DFT results

At the GGA-PBEsol level, Pb4SnTe5 (space group Immm, No. 71) shows a GH of 27.93 GPa, a Hill Young's modulus EH of 69.47 GPa, a polycrystalline Poisson's ratio ν (Hill average) of 0.244, a polycrystalline longitudinal sound velocity of 3.213 km/s and a polycrystalline transverse sound velocity of 1.870 km/s.